First-principles data

Within r²SCAN, Al<sub>2</sub>TeO<sub>6</sub>(10-11) (space group P321) (remark: may be polar) is found to have a surface energy of 1.36 J/m².
The (110) surface of Ag15Sn2P15N32 (space group I-4) was studied in r²SCAN (remark: may be polar), where its surface energy equals 1.48 J/m².
ScBC(10-13) (space group P6<sub>3</sub>/mmc) was studied in r²SCAN, where its surface energy equals 2.16 J/m².
ScCu(1 0 0) (space group Cmcm) was studied in r²SCAN, where its surface energy equals 1.44 J/m².
Within r²SCAN+rVV10, the (010) surface of Mg3In4 (space group Cmmm) is found to have a surface energy of 0.72 J/m².
The (0 1 1) face of germanium disulfide (GeS<sub>2</sub>) (space group I2<sub>1</sub>2<sub>1</sub>2<sub>1</sub>) was studied in r²SCAN+rVV10, where its surface energy equals 0.29 J/m².
Within r²SCAN, the (10-14) surface of TiTaN3 (space group R3c) is found to have a surface energy of 1.68 J/m².
Within r²SCAN, PbTi<sub>3</sub>O<sub>7</sub>(1 1 -1) (space group C2/c) is found to have a surface energy of 0.82 J/m².
The (01-11) face of thallium(I) telluride (Tl<sub>2</sub>Te) (space group P-3m1) was studied in r²SCAN+rVV10 (remark: perhaps lowered by a distortion), where its surface energy equals 0.26 J/m².
β-bismuth niobate(0 0 1) was studied in r²SCAN, where its surface energy equals 0.60 J/m².
Eu<sub>2</sub>B<sub>2</sub>O<sub>5</sub>(1 0 -1) (space group P2<sub>1</sub>/c) was studied in r²SCAN (remark: perhaps lowered by a distortion), where its surface energy equals 0.57 J/m².
Ba<sub>2</sub>IrTaO<sub>6</sub>(1 0 0) (space group Fm-3m) was studied in GGA-PBEsol, where its surface energy equals 1.42 J/m².
Within r²SCAN, AgCr<sub>2</sub>F<sub>7</sub>(1 1 0) (space group P-1) is found to have a surface energy of 0.72 J/m².
MgGeV<sub>2</sub>O<sub>8</sub>(1 1 -1) (space group C2/m) was studied in r²SCAN, where its surface energy equals 0.75 J/m².
Within r²SCAN, the (211) surface of LaDyAl2O6 (space group Pmn21) is found to have a surface energy of 1.55 J/m².
Within GGA-PBEsol, the (210) surface of LiPt2Be (space group Fm-3m) is found to have a surface energy of 1.99 J/m².
Within r²SCAN, CoNi<sub>3</sub>P<sub>8</sub>(01-12) (space group R-3) (spin-unpolarized) is found to have a surface energy of 1.48 J/m².
Within r²SCAN, RbGd<sub>2</sub>H<sub>2</sub>O<sub>2</sub>(0001) (space group P6<sub>3</sub>/mmc) (same orientation, cut at a different position) is found to have a surface energy of 0.57 J/m².
Within r²SCAN, Mo<sub>3</sub>Sb(2 1 1) (space group Pm-3n) is found to have a surface energy of 1.90 J/m².
Within r²SCAN+rVV10, the (110) surface of PbCdI4 (space group P21/c) is found to have a surface energy of 0.19 J/m².
Within r²SCAN, Ag<sub>20</sub>Bi<sub>3</sub>TcOF<sub>31</sub>(1 1 0) (space group Cm) is found to have a surface energy of 0.36 J/m².
NaReN<sub>2</sub>(11-28) (space group P6<sub>3</sub>/mmc) was studied in r²SCAN+rVV10, where its surface energy equals 2.00 J/m².
Within r²SCAN, Sc<sub>2</sub>V<sub>3</sub>C<sub>4</sub>(1 0 0) (space group I4/m) is found to have a surface energy of 2.20 J/m².
Within r²SCAN+rVV10, Cs<sub>4</sub>AsF<sub>3</sub>(1 3 1) (space group Cmcm) (remark: perhaps lowered by a distortion) is found to have a surface energy of 0.15 J/m².
Ni<sub>2</sub>PtSi<sub>6</sub>(1 0 0) (space group C2/c) (spin-unpolarized) was studied in r²SCAN, where its surface energy equals 0.98 J/m².
Within r²SCAN+U+rVV10, spinel lithium molybdate(2 1 0) (remark: perhaps lowered by a distortion) is found to have a surface energy of 0.75 J/m².
W<sub>2</sub>As<sub>3</sub>S<sub>4</sub>(0001) (space group P312) was studied in r²SCAN+rVV10, where its surface energy equals 0.13 J/m².
ordered Ba<sub>0.5</sub>Ca<sub>0.5</sub>H<sub>2</sub>(0 1 0) (space group Pnma) was studied in r²SCAN (remark: perhaps lowered by a distortion), where its surface energy equals 0.35 J/m².
YCdScTe<sub>4</sub>(0 0 1) (space group Imma) was studied in r²SCAN+rVV10, where its surface energy equals 0.55 J/m².
Within r²SCAN, Sr<sub>2</sub>SnO(1 1 0) (space group Cmcm) is found to have a surface energy of 0.65 J/m².
Within r²SCAN+rVV10, TiVGa<sub>6</sub>(1 1 1) (space group P4/mmm) is found to have a surface energy of 1.54 J/m².
The (111) surface of La3InTe2 (space group Cmcm) was studied in r²SCAN+rVV10, where its surface energy equals 0.72 J/m².